First-principles data

[r2SCAN+rVV10] gamma-MnO(OH) (P21/c): magnetic moment per atom = 0.00 Bohr magnetons per atom
[PBE] V-phase Sc2AlSi2: magnetic moment per atom = 0.00 Bohr magnetons per atom
[r²SCAN] Th2CoSi3 (No. 191): magnetic moment per atom = 0.00 Bohr magnetons per atom
[rev-vdW-DF2] LiSn2P2 (No. 166): magnetic moment per atom = 0.00 Bohr magnetons per atom
[r²SCAN] Pt2TeSe3 (No. 156): magnetic moment per atom = 0.00 Bohr magnetons per atom
[r2SCAN+rVV10] Ba2Ca3Gd2Te8 (No. 3): magnetic moment per atom = 0.00 Bohr magnetons per atom
[r²SCAN] RbVO2 (No. 122): magnetic moment per atom = 0.50 Bohr magnetons per atom
[r2SCAN+rVV10] GdCr(NH2)6 (No. 148): magnetic moment per atom = 0.50 Bohr magnetons per atom
[r²SCAN] TiNbAl6 (No. 65): magnetic moment per atom = 0.00 Bohr magnetons per atom
[r²SCAN] Li8Cu3Sb4 (P-43m): magnetic moment per atom = 0.00 Bohr magnetons per atom
[r2SCANh] Ag2WS4 (No. 121): magnetic moment per atom = 0.00 Bohr magnetons per atom
[PBE] H6Si2O (No. 44): magnetic moment per atom = 0.00 Bohr magnetons per atom